La2Zn2O5 in Pnma / G0W0 from r2SCAN / calculated direct–fundamental quasiparticle gap difference (G₀W₀, electron–hole interaction neglected): 0.00 eV
Ba3Mo2O9 in R-3c / G0W0 from r2SCAN / calculated direct–fundamental quasiparticle gap difference (G₀W₀, electron–hole interaction neglected): 0.04 eV
Ga2SiSe in I-42d / G0W0 from r2SCAN / calculated direct–fundamental quasiparticle gap difference (G₀W₀, electron–hole interaction neglected): 0.06 eV
β-MgMoO4 / G0W0 from r2SCAN / calculated direct–fundamental quasiparticle gap difference (G₀W₀, electron–hole interaction neglected): 0.04 eV
MgCd2S3 in Cmc2_1 / G0W0 from r2SCAN / calculated direct–fundamental quasiparticle gap difference (G₀W₀, electron–hole interaction neglected): 0.00 eV
LiGaS2 in Pna21 / G0W0 from r2SCAN / calculated direct–fundamental quasiparticle gap difference (G₀W₀, electron–hole interaction neglected): 0.00 eV
NaTlO2 in R-3m / G0W0 from r2SCAN / calculated direct–fundamental quasiparticle gap difference (G₀W₀, electron–hole interaction neglected): 0.11 eV
pyrite-type ZnSe2 / G0W0 from r2SCAN / calculated direct–fundamental quasiparticle gap difference (G₀W₀, electron–hole interaction neglected): 0.31 eV